revPBE run on HfZr3O8 in P1 (remark: doubtful: it includes the strain energy of another functional's geometry) finished: excess enthalpy over a mechanical mixture of P21/c HfO2 and P21/c ZrO2 = 0.386 meV per atom